Calculated properties

The (110) surface of GdHg [Pm-3m] (13.1 Å film) was studied in DFT-PBEsol, where its density of states within about 0.2 eV of the Fermi energy equals 1.488 states/eV per atom, its near-E_F spin polarization equals -12.82 % and its maximum local spin moment equals 7.207 Bohr magnetons.
The (110) surface of intermetallic Ca₃Pd₂Ag [P4/mmm] (10.0 Å thick) was studied in HISS, where its density of states within about 0.2 eV of the Fermi energy equals 0.258 states/eV per atom.
Within BEEF-vdW, the (001) surface of LaAlGe₂ (lanthanum aluminum germanide) [Cmcm] (7.1 Å thick) (remark: doubtful) is found to have a density of states within about 0.2 eV of the Fermi energy of 0.403 states/eV per atom.
The (100) surface of intermetallic MgLaY [I4mm] (5.6 Å thick) was studied in DFT-PBEsol, where its density of states within about 0.2 eV of the Fermi energy equals 1.435 states/eV per atom.
Within DFT-HSE06, the (101̄0) surface of intermetallic Sc₄RhPt₂Zn [R3̄m] (4.0 Å thick) is found to have a density of states within about 0.2 eV of the Fermi energy of 0.409 states/eV per atom.
Within OFR2, Zr₂WSi₂ (zirconium tungsten silicide) [P4/mbm] is found to have a density of states within about 0.2 eV of the Fermi energy of 0.329 states/eV per atom.
Within DFT-r2SCAN, the (112̄0) surface of Ni₃Si₄ (nickel silicide) [R3̄m] (9.0 Å thick) is found to have a density of states within about 0.2 eV of the Fermi energy of 0.335 states/eV per atom.
The (110) surface of intermetallic SrAg₂Al₂ [P4/nmm] (4.4 Å thick) was studied in DFT-HSE06 (remark: doubtful), where its density of states within about 0.2 eV of the Fermi energy equals 0.358 states/eV per atom.